Calculated properties

* Sm3Bi4 (P4/nmm): linear response in r2SCAN electron-phonon coupling λ 1.15
* Nb4MoGaAl2 (I4/mcm): linear response in r2SCAN electron-phonon coupling λ 0.44
* ScB2C2 (P4/mbm), spin-orbit: if heavy: linear response in r2SCAN electron-phonon coupling λ 0.44
* Nb5BeZn2 (I4/mcm), spin-orbit: if heavy: linear response in r2SCAN electron-phonon coupling λ 0.65